DFT results

transition-state theory on optB88-vdW//r2SCAN+rVV10 predicts that the reaction WF6 → WF5* + F* at a full inhibitor layer of bis(dimethylamino)dimethylsilane (bound by SiMe2(NMe2)2 + H* → SiC4H12N* + C2H7N; 2.1 per nm²) on amorphous SiO2 film surface with an areal OH density of 4.1/nm² (1.45 nm² slab cell, gas phase at 10 Pa) (remark: not checked against measurements; a product has no bond to the surface, and might desorb; a surface atom is drawn up, over an unknown barrier; an unconfirmed saddle; one patch of a glass that a learned potential made; the product can fall back, so it assumes a further step that takes 1 s; the slab has a lower form; with estimated vibrations) has a log₁₀ of the net reaction rate per surface site (s⁻¹) at 250 °C, side reactions ignored of -11.7, a log₁₀ of the net reaction rate per surface site (s⁻¹) at 400 °C, side reactions ignored of -9.4 and a log₁₀ of the net reaction rate per surface site (s⁻¹) at 550 °C, side reactions ignored of -9.3.